Calculations on Ti on Hf's site next to a vacancy of O in monoclinic HfO2 (P21/c) (charge -2, spin 1, on the O site with 4 Hf at a mean 2.20 Å, about C1 symmetry, nucleus: Hf with 7 O at 2.08 to 2.27 Å, 3.39 Å from the atom with the most spin) with PBEsol on HSE06 geometries (remark: hardly checked against measurements for such a metal; the isotropic part lacks core polarization) yield an isotropic component of the ¹⁷⁷Hf hyperfine tensor of 6.57 MHz and a ¹⁷⁷Hf anisotropic hyperfine parameter b (A∥ = a + 2b) of -0.08 MHz.